Simulation summary

Crystal & Symmetry & System & Theory & Result \\
\hline
Sr2NiO3I & P4/nmm, No. 129 & - & DFT-r2SCAN & bulk modulus 35 GPa \\
LaBiO3 & C2/m, No. 12 & - & MACE-MPA-0 (machine-learned potential) & volume 19 Å³ per atom \\
ordered In0.25Ga0.75Sb0.75As0.25 & R3m, No. 160 & uniaxially strained by -2% along [11-20] & DFT-HSE06 & computed band gap 0.5 eV \\
La2OsCuSi4 & Amm2 & - & DFT-r2SCAN & density of states within about 0.2 eV of the Fermi level 0.439 states/eV per atom \\
Sr4SeTe3 & Cmmm & +2.4% uniaxial strain along [100], other dimensions held & DFT-HSE06 & mean distance to the nearest neighbour 3.273 Å; shortest distance from Te to its first shell of neighbours 3.298 Å; longest distance from Te to its first shell of neighbours 3.403 Å \\
thortveitite-type scandium pyrogermanate & C2/m, No. 12 & - & DFT-r2SCAN & lattice constant a 6.573 Å; lattice constant b 8.730 Å; lattice constant c 4.932 Å; density 4.175 g/cm³; mean distance to the nearest neighbour 1.809 Å; β of the conventional cell 102.6 ° \\
Ni3Pd3Ga2 & Pmmm, No. 47 & - & MACE-MPA-0 (machine-learned potential) & lowest optical phonon at the zone centre (negative if imaginary) 85.47 cm⁻¹ \\
ScPt5Sb & P4/mmm & +3.6% uniaxial strain along [100] & DFT-r2SCAN & volume 17 Å³ per atom \\